PBEsol ΔSCF on r²SCAN+rVV10 geometries predicts that a surface Si atom (bonded to Si and 2 Ge, and to C of the adsorbate; 0.4 Å below the adsorbate-free surface's top heavy atom) beside reacted AlMe2Cl (split into CH3AlCl (on Ge and Si) and CH3 (on Si)) on bare Si0.5Ge0.5(100), with buckled dimers (p(2×2)) (coverage 0.82 per nm²) (remark: its lab check passed, but had no case like this; one random arrangement of the alloy; other products may be lower) has a Si 2p3/2 BE (vs. E$_{vac}$ of the adsorbate-free surface, one-point calibration to experiment) of 104.49 eV and a XPS chemical shift of Si 2p3/2 from the substrate component of 0.19 eV.
PBEsol ΔSCF on r²SCAN+rVV10 geometries gives a surface Si atom (bonded to 3 N; 0.2 Å below the adsorbate-free surface's top heavy atom; Si-N 1.64 to 1.68 Å) beside reacted SiCl4 (split into Cl2Si (on N) and 2 × Cl (on Si)) on clean β-Si$_{3}$N$_{4}$(10$\bar{1}$0) slab (surface coverage 0.76 nm⁻²) (remark: its lab check passed, but had no case like this; other products may be lower) a Si 2p3/2 BE (vs. E$_{vac}$ of the adsorbate-free surface, one-point calibration to experiment) of 107.91 eV and a XPS chemical shift of Si 2p3/2 from the substrate component of 0.64 eV.
r²SCAN ΔSCF on r²SCAN+rVV10 geometries predicts that a surface Si atom (bonded to 3 Co and 3 Si, and to Ti of the adsorbate; level with the adsorbate-free surface's top heavy atom) beside intact adsorbed TiBr4 on Si-terminated bare CoSi$_{2}$(111) surface (outermost trilayer Si-Co-Si) (surface coverage 0.91 nm⁻²) (remark: its lab check passed, but had no case like this; partly dissociated, with a bond stretched by over 18%; at best metastable, as a reacted form is lower) has a Si 2p3/2 core-level binding energy (CLBE, Fermi-level reference, aligned to one measured peak) of 98.87 eV, a XPS chemical shift of Si 2p3/2 from the substrate component of -0.52 eV, an initial-state contribution to the substrate-referenced silicon 2p3/2 binding-energy shift of -0.23 eV and a final-state (screening) contribution to the Si 2p3/2 binding energy shift from the substrate line of -0.29 eV.
PBEsol ΔSCF on r²SCAN+rVV10 geometries gives a surface Si atom (bonded to H and 2 Si; level with the adsorbate-free surface's top heavy atom) beside adsorbed atomic Cl on Si(100)-(2×1), with one H on each dimer atom (coverage 0.85 per nm²) (remark: its lab check passed, but had no case like this; a bond of the surface opens) a Si 2p3/2 BE (vs. E$_{vac}$ of the adsorbate-free surface, one-point calibration to experiment) of 104.04 eV and a XPS chemical shift of Si 2p3/2 from the substrate component of 0.05 eV.